Computed values

At the DFT-r2SCAN level, ordered Mg0.5Zn0.25Cd0.25Se (space group Cm, monoclinic) (remark: without LO-TO splitting) shows a highest-frequency Γ mode without LO–TO splitting of 298 cm-1.

According to DFT (LDA), Ba2ZnSeO6 (space group Fm-3m, cubic) (remark: without LO-TO splitting) has a highest-frequency Γ mode without LO–TO splitting of 635 cm-1.